Task: estimate the one-shot HSE06 on r2SCAN+rVV10 orbitals and geometries result for an isolated slab with 5 metal-atom layers built from bulk P21/c HfO$_{2}$ in the ($\bar{1}$11) orientation (4 O per face in a 44 Å² surface unit cell, each replaced with 2 F) (remark: not checked against measurements; the k-mesh can miss a band edge).
Answer: E$_{vac}$ − E$_{VBM}$ averaged over both surfaces 10.74 eV, electron affinity χ (two-surface average) 4.79 eV and computed energy gap (counting any surface states) 5.95 eV

Q: What does r2SCAN ΔSCF give for a Sn dopant on a Si site next to a Mg dopant on a Si site in α-quartz silica (charge -2, atom: Mg with 4 O at 1.87 to 1.93 Å, part of the defect) (remark: such values missed their lab check, which had only other elements; the frozen core may make Mg's shifts 10 to 20% too large)?
A: The Mg 2p core-level shift with respect to Mg_Si in the -2 charge state is 0.17 eV, the initial-state contribution to the Mg 2p core-level shift relative to substitutional Mg on the Si site in charge state -2 is 0.28 eV and the final-state contribution to the Mg 2p core-level shift relative to Mg on the Si site in charge state -2 is -0.11 eV.

Task: estimate the r2SCAN+rVV10 result for a C interstitial defect in wurtzite cadmium sulphide in P6$_{3}$mc.
Answer: d$_{min}$(C–S), q = +4 1.72 Å and d$_{min}$(C–S), q = +3 1.75 Å

Task: estimate the scalar-relativistic LDA result for the Ge + Lu system (two neutral atoms in free space) (lowest electronic state found, relative to the separated-atom limit) (remark: not checked against measurements).
Answer: pair potential V(r) at r = 0.8 Å 452.5 eV, pair potential V(r) at r = 0.9 Å 273.9 eV, pair potential V(r) at r = 1 Å 170.7 eV, pair potential V(r) at r = 1.1 Å 107.5 eV, pair potential V(r) at r = 1.2 Å 67.79 eV and pair potential V(r) at r = 1.3 Å 42.79 eV

Q: What does r2SCAN+rVV10//rev-vdW-DF2 give for CH$_{3}$O(ads) → HCHO(ads) + H(ads) on Si-terminated Mo$_{3}$Si(110) (remark: not checked against measurements)?
A: The ΔE$_{rxn}$ (species adsorbed separately) is 0.80 eV.

Task: estimate the LAK ΔSCF on r2SCAN geometries result for an In atom (with a share of the trapped electrons; neighbours O at 2.18, 2.22, 2.24, 2.32 and 2.36 Å; nearest metal In at 2.90 Å; 6.36 Å from the defect) at interstitial H (charge -1; as a hydroxyl; nearest metals In at 2.7 Å, In at 2.9 Å, In at 2.9 Å, In at 3.0 Å and In at 3.2 Å) in a-In$_{2}$O$_{3}$ (remark: not checked against measurements; a learned potential made the glass; the structure isn't a minimum in HSE06; it may ionize in a larger cell; metals trap two of the electrons, and in HSE06 such forms are almost never as stable as charge +1; includes a lasting rearrangement of the glass; without the cell's charged background, about 0.2 eV higher per unit of positive charge).
Answer: indium 3d core-level binding energy minus its mean value in the film without defects -0.27 eV

Q: What does r2SCAN give for Hf$_{0.5}$Zr$_{0.5}$O$_{2}$:(La,F) in the polar Pca2₁ phase, 3.12% cation-site La and 1.56% anion-site F (zero external stress, one Zr$_{16}$Hf$_{15}$LaO$_{63}$F SQS supercell, one domain, index 1 for the long axis and 3 for the polar axis, pointing along P relative to fluorite) (remark: not checked against measurements)?
A: The C44 is 88 GPa, the C55 is 82 GPa and the C66 is 121 GPa.

Task: estimate the PBEsol on HSE06 geometries result for a Zr interstitial defect in diamond cubic silicon (charge 0, spin 1, about C3v symmetry, nucleus: Si with 4 Si at 2.31 to 2.49 Å and 1 Zr at 2.48 Å, 2.48 Å from the atom with the most spin) (remark: the ground state is unsure; not fully relaxed; the isotropic part lacks core polarization).
Answer: ²⁹Si a$_{iso}$ 4.35 MHz and A$_{dip}$(²⁹Si) (A∥ = A$_{iso}$ + 2A_dip) 0.02 MHz

Q: What does DD-RSH-CAM give for Al on Mg's site in rutile MgF2 in P42/mnm (remark: a lower state may be missing; the host's gap may be too wide; this method missed its lab check)?
A: The ε(−/+) − E$_{v}$ is 12.66 eV and the E$_{c}$ − ε(−/+) is 1.54 eV.

Q: What does r2SCAN give for a Sb dopant on an Al site in scandium trialuminide in Pm$\bar{3}$m?
A: The defect relaxation volume (216-site supercell) is 8.3 Å3, the shortest defect–Sc distance is 2.89 Å and the Bader charge of the Sb defect atom is -1.58 e.

Task: estimate the PBEsol on r2SCAN geometries result for the recoil ejection of Cl from the surface of (110)-oriented tungsten with 10.6 × 10¹⁴ chlorine atoms/cm² added to its bare surface (outward normal impulse on an outermost chlorine atom bound to 1 surface tungsten atom, 0.85 nm² simulation cell at 0 K) (remark: the same calculation in r2SCAN missed its lab check on differences between elements' cohesive energies).
Answer: energy cost of removing a neutral chlorine atom with all atomic positions fixed 3.91 eV

Q: What does r2SCAN give for a H interstitial defect next to a missing Si atom in beta-silicon nitride in P6$_{3}$/m (charge -3, Cs symmetry, further mode above the host's phonon bands: the only one, largest on an N with 2 Si as neighbours)?
A: The harmonic vibrational frequency is 1284 1/cm.

Task: estimate the PBEsol on r2SCAN+rVV10 geometries result for an unsupported 6-cation-layer (001) slab cleaved from ferroelectric o-ZrO$_{2}$ (Pca21) (polar axis along c, under +1.5% biaxial strain, clean surfaces labeled by the as-cut polarization) (remark: not checked against measurements; the film left that phase as it relaxed, and what it became depends on the search).
Answer: (E$_{slab}$ − N·E$_{bulk}$)/(2A), with E$_{bulk}$ at the same strain as the slab 1.341 J/m^2, energy relative to the unstrained bulk monoclinic (P21/c) phase 462.2 meV per cation and ΔE$_{vac}$ (P+ surface minus P− surface) -0.01 eV

Q: What does rev-vdW-DF2 give for solid Zn2(C6H14NO)2(Et)2 (C6H14NO has SMILES CC([O-])CCN(C)C) (molecular crystal, space group P-1, 2 formula units per primitive cell) (remark: the volume may be wrong, to judge by measurements)?
A: The average zinc–oxygen bond length is 2.012 Å, the average zinc–carbon bond length is 1.983 Å, the average zinc–nitrogen bond length is 2.230 Å, the shortest C···H contact between neighbouring molecules is 2.64 Å, the smallest intermolecular H–H separation is 2.21 Å and the smallest intermolecular C–C separation is 3.40 Å.

Q: What does PBE0-D3(BJ)/SMD//B3LYP-D4 give for the aqueous cleavage of the Si-O bond of Si(OH)3-OSi(OH)3 (a cluster model of SiO2) by acid hydrolysis with H3O⁺ (1 further explicit water, etchant at 1 mol/L, associative path) (remark: this method missed its lab check; the change with temperature is unreliable; with so few waters the separated reactants lie too high, so the etchant seems too reactive)?
A: The lg(k/s⁻¹) per bond from Eyring theory at 80 °C and c(etchant) = 1 mol/L is -1.0 and the lg(k/s⁻¹) per bond from Eyring theory at 160 °C and c(etchant) = 1 mol/L is 0.2.

Q: What does DD-RSH-CAM give for an Au interstitial defect in sinoite (disilicon dinitride oxide)?
A: The d$_{min}$(Au–N), q = +3 is 2.24 Å, the d$_{min}$(Au–N), q = +2 is 2.25 Å, the d$_{min}$(Au–O), q = +1 is 2.36 Å, the d$_{min}$(Au–O), q = 0 is 2.55 Å and the d$_{min}$(Au–Si), q = -1 is 2.44 Å.

Task: estimate the PBEsol result for wurtzite-type GaN with lanthanum substituted on 8.33% of the cation sites ((0001) epitaxial film, +3% biaxial strain, alloy modeled by one Ga$_{44}$La$_{4}$N$_{48}$ SQS) (remark: not checked against measurements).
Answer: square of the thickness-mode electromechanical coupling factor k$_{t}$ 4.8 %

Q: What does BEEF-vdW on rev-vdW-DF2 geometries give for an ordered monolayer of the alcohol C8H18O (R-OH → RO* + ½ H2, R = octyl) on Ru(0001) (clean surface) (Γ = 3.97 molecules nm⁻², 1/cell) (remark: this kind of calculation missed its lab check; such changes were mostly too negative)?
A: The change in work function after coating (Δφ) is -1.76 eV.

Task: estimate the LAK on r2SCAN geometries result for an O atom (bonded to 4 In; 3.45 Å from the defect) at an O vacancy (charge 0; the missing O was bonded to 2 In and 2 Ga; nearest metals Ga at 1.8 Å, In at 1.9 Å, Ga at 2.2 Å, In at 2.7 Å and Ga at 3.3 Å) in amorphous In-Ga-O with In:Ga = 3:1 (remark: such values missed their lab check; a learned potential made the glass; it may ionize in a larger cell).
Answer: oxygen-17 quadrupolar coupling C_Q -1.81 MHz

Q: What does PBEsol + non-self-consistent spin-orbit coupling on rescaled r2SCAN geometries give for a free-standing [110] NW (diameter 1.51 nm) of silver in Fm$\bar{3}$m (30-atom repeat unit, axial transport at 300 K) (remark: not checked against measurements)?
A: The G$_{ball}$ is 21.7 G₀, the ballistic conductance per unit cross-sectional area is 0.966 ×10¹⁵ S/m², the per-area ballistic conductance ratio (G/A)/(G/A)_bulk is 1.04 and the conductivity relative to bulk at the same constant relaxation time is 0.906.

Task: estimate the HSE06 ΔSCF on r2SCAN geometries result for an In atom (with a share of the trapped electrons; neighbours O at 2.16, 2.17, 2.23 and 2.27 Å; nearest metal Ga at 2.75 Å; 1.75 Å from the defect) at an O vacancy (charge 0; the missing O was bonded to 2 In, 1 Ga and 1 Zn; nearest metals Ga at 1.6 Å, In at 1.7 Å, Zn at 2.1 Å, In at 2.5 Å and In at 3.5 Å) in amorphous phase of In-Ga-Zn-O with 2:3:1 cation stoichiometry (remark: not checked against measurements; a learned potential made the glass).
Answer: indium 3d core-level binding energy minus its mean value in the film without defects -0.19 eV

Q: What does r2SCAN+rVV10 give for polar orthorhombic (Pca21) Hf0.5Zr0.5O2 ((001) film at -3% biaxial strain, one quasi-random Hf16Zr16O64 cell, uniform polarization reversal with oxygen crossing the cation planes, through Pbcm)?
A: The volume per cation site (TS) is 32.10 Å3 and the computed energy gap (at the transition state) is 4.35 eV.

Q: What does rev-vdW-DF2//r2SCAN+rVV10 give for the reaction Hf(NMe2)4 → Hf(NMe2)3* + NMe2* (Hf(NMe2)4 = tetrakis(dimethylamido)hafnium) at a full inhibitor layer of hexafluoroacetylacetone (enol) (bound by Hhfac → C5HO2F6* + ½ H2; 2.7 per nm²), less one molecule per cell, on bare Cu(111) (1.48 nm² cell) (remark: not checked against measurements; the inhibitors move aside, over an unknown barrier)?
A: The transition-state energy referenced to the reactants at infinite separation is 1.00 eV, the activation barrier from the adsorbed state is 1.86 eV and the final-state energy with products adsorbed, relative to reactants at infinite separation is 0.71 eV.

Q: What does r2SCAN-D4//ωB97X-D3(BJ) give for gaseous CO2 (name: carbon dioxide) (remark: this method's mean absolute error is over its lab check's limit)?
A: The IE_v is 13.67 eV.

Q: What does r2SCAN on r2SCAN+rVV10 geometries give for the reaction Ta-N + H2O → Ta-OH + H-N of one molecule with one Ta-N bond in Ta$_{3}$N$_{5}$ (amorphous) (for one 2.09 Å Ta–N linkage taken as typical, its attacked Ta having 5 bonds to N and its outgoing N bridging 4 Ta at 97°, 99° and 148° to the linkage) (remark: the same calculation in r2SCAN+rVV10 missed its lab check on reaction energies; a learned potential made the glass; other bonds change too; the search is unsure in glasses with a metal; the attacked bond doesn't fully break)?
A: The E(product) − E(empty glass) − E(free molecule) is 0.35 eV.

Task: estimate the ωB97X-D3(BJ) result for gaseous Si(NMe2)2(OH)⁻ (singlet, anion of: bis(dimethylamido)(hydroxo)silicon).
Answer: ZPE 4.839 eV

Q: What does r2SCAN give for an O atom (bonded to 4 In; to 3 In without the defect; 2.66 Å from the defect) at interstitial H (charge -1; as H on metal; nearest metals In at 1.8 Å, In at 2.1 Å, In at 2.8 Å, In at 2.8 Å and In at 2.8 Å) in amorphous phase of In-Ga-Zn-O with 10:1:1 cation stoichiometry (remark: not checked against measurements; a learned potential made the glass; usually not the lowest form at this charge; without the cell's charged background, about 0.2 eV higher per unit of positive charge; with the core hole its sign may differ)?
A: The initial-state ΔBE(O 1s) vs. the O mean in the defect-free film is -0.17 eV and the initial-state oxygen 1s core-electron binding energy minus that of the same atom without the defect is -0.05 eV.

Task: estimate the r2SCAN result for molybdenum disilicide in I4/mmm (C11b phase, pure shear stress on the (010) plane in the [100] direction).
Answer: lowest phonon frequency at 14% shear strain (small-supercell wavevectors, translational modes excluded, negative if imaginary) 1.42 THz

Task: estimate the r2SCAN result for a Ca dopant on an Al site next to a C dopant on an Al site in sapphire (aluminum oxide) (charge 0, C1 symmetry, local vibrational mode: the 2nd highest of 3) (remark: its lab check passed, but had no case like this).
Answer: harmonic isotopic shift Δν relative to ¹²C on ¹³C labeling of the defect's C atom -37.4 1/cm and change in harmonic vibrational frequency on ¹⁸O labelling of one ¹⁶O lying 1.29 Å from the C of the defect -11.5 1/cm

Task: estimate the HSE06 on r2SCAN geometries result for an O atom (neighbours Ga at 1.80 Å (which has 3 O), Zn at 1.94 Å (5 O), In at 2.11 Å (6 O); 2.75 Å from the defect) at an O vacancy (charge +1; the missing O was bonded to 1 In, 1 Ga and 2 Zn; nearest metals Ga at 1.8 Å, Zn at 2.1 Å, In at 2.3 Å, Zn at 2.7 Å and Ga at 3.5 Å) in amorphous InGaZnO4 (cooled at 270 K/ps) (remark: a learned potential made the glass; it may ionize in a larger cell; this form is never the stable one in HSE06).
Answer: local s spin magnetization inside the PAW sphere 0.006 electrons and on-site p spin magnetisation within the PAW radius 0.071 electrons

Task: estimate the ωB97M-V//ωB97X-D3(BJ) result for the gas-phase dissociation PHMe⁻ → PH⁻ + CH3 (remark: not checked against measurements).
Answer: fragmentation energy at 0 K 2.77 eV

Q: What does rev-vdW-DF2 with HSE06 band edges give for a Sn dopant on an In site in wurtzite indium nitride in P6$_{3}$mc (each chemical potential set to the energy per atom of the pure element) (remark: an unsure finite-size correction; not checked against measurements)?
A: The formation energy ΔE$_{f}$ with the Fermi level at the center of the bandgap is -1.21 eV and the equilibrium charge state for a mid-gap Fermi level is 1 e.